First-principles data

Formula  Space group  Functional  Remark  net spin moment [μB/atom]
cubic NaSrPd6Si  F-43m, cubic  r²SCAN  -  0.00
trigonal NaInSn3Se2S6  P-3m1, trigonal  r2SCAN+rVV10  -  0.00
rhombohedral Ba2HgO3  R-3m, rhombohedral  r²SCAN  -  0.00
orthorhombic Hf3SiB4  Pmmm, orthorhombic  r²SCAN  -  0.00
cubic In2Rh2O7  Fd-3m, cubic  r²SCAN  -  0.18
rhombohedral CuVO3  R3c, rhombohedral  r2SCANh  -  0.00
Ge2Si11  Pnma  HSE  -  0.00
Ti7F27  P1  r2SCAN+U+rVV10  the magnetic order is undecided  0.03
Mg2Ru  P-62m  r²SCAN  -  0.00
orthorhombic ordered Sn0.125Ge0.5Si0.375  Amm2, orthorhombic  r2SCAN+rVV10  -  0.00
orthorhombic Rb2LuHfO3N  Pnma, orthorhombic  r2SCAN+rVV10  -  0.00
rhombohedral Cu4Hf7S16  R-3m, rhombohedral  r²SCAN  -  0.00